With r²SCAN+rVV10//rev-vdW-DF2, we obtain for CCH2CHC adsorbed on Rh(211) (remark: the same calculation in rev-vdW-DF2 missed its lab check; the slab's lower magnetic state isn't used) a formation energy referenced to gas-phase CH4 and H2 of 3.74 eV.